DFT results

| formula | space group | system | method | remark | result | expt. |
|---|---|---|---|---|---|---|
| CoNi2Sn | P4/mmm | - | DFT (r2SCAN) | - | volume per atom 12.6 A^3/atom | - |
| F4 Gd3 Se2 | I4/mmm, tetragonal | - | SevenNet-0 (machine-learned potential) | - | E_form -3.11 eV/atom | - |
| WRe₄Al intermetallic | F4̄3m, cubic | - | HSE03 | - | softest optical mode frequency at q = 0 (negative if unstable) 35.95 cm^-1 | - |
| Kr | Fm-3m | - | HSE06+BSE | - | binding energy Eb of the lowest-energy direct exciton 2.010 eV; lowest optically allowed excitonic transition energy 6.640 eV; refractive index at 589 nm including excitonic effects 1.480 | Kr (solid, Fm-3m): exciton binding energy 1.5 eV (single crystal, n=1 Frenkel exciton), refractive index 1.367 (at 589 nm, 67 K) |
| Nb2IrGa3 | R-3m | - | PET-OMat-S (machine-learned potential) | without LO-TO splitting | highest-frequency Γ mode without LO–TO splitting 331 cm^-1 | - |
| S4 Sn1 Te1 | P1̄, triclinic | - | rev-vdW-DF2 | - | conduction-band effective mass 0.56 m₀ | - |
| Ag₃TiF₇ (silver titanium fluoride) | R3m, rhombohedral | - | r²SCANh | - | calculated Eg 2.86 eV | - |
| C1 Hf4 N1 Si2 | P3̄m1, trigonal | - | HSE12s | - | softest optical mode frequency at q = 0 (negative if unstable) 67.70 cm^-1 | - |
| B3 Cs1 S5 | P1, triclinic | +3% strain along the [100] axis, no transverse cell relaxation | DFT-PBEsol | - | calculated minimum direct energy gap 2.509 eV | - |
| LaRhGa intermetallic | P6̄2m, hexagonal | - | BEEF-vdW | - | E_form -0.82 eV/atom | - |
| ordered MgTe₀.₂₅Se₀.₂₅S₂.₅ | P1̄, triclinic | under 2 GPa pressure | PET-MAD-S 1.6 (machine-learned potential) | - | volume per atom 20.6 A^3/atom | - |
| RhPdAs | P4/nmm | - | hybrid DFT (HSE06) | - | volume per atom 15.3 A^3/atom | - |
| Cl1 Cs2 N3 | P4/mbm, tetragonal | - | hybrid DFT (HSE06) | doubtful: it includes the strain energy of another functional's geometry | E_form -0.74 eV/atom | - |
| F2 O1 Ta1 | P4/mmm, tetragonal | - | DFT-PBEsol | - | electronic DOS in a window of about ±0.2 eV centered on the Fermi energy 0.415 states/eV per atom; ⟨vF⟩ 4.860 10⁵ m/s; isotropic shear modulus μ (Hill approximation) 49.77 GPa; VRH Young's modulus 134.7 GPa; elastic tensor component C11 337.6 GPa; elastic tensor component C12 20.44 GPa | - |
| Cr2PdTe6 | P-31m | +0.5% uniaxial strain along [11-20] | OFR2 | - | electronic DOS in a window of about ±0.2 eV centered on the Fermi energy 0.414 states/eV per atom; near-EF spin polarization 29.58 %; maximum local spin moment 2.874 μ_B | - |
| GdYO₄ (gadolinium yttrium oxide) | Cm, monoclinic | - | DD-RSH-CAM | - | maximum local spin moment 6.924 μ_B | - |